Simulation summary

rock-salt PbSe (Fm-3m), interstitial N
functional: r2SCAN+rVV10
Bader charge of the N atom (defect charge -1): -1.25 e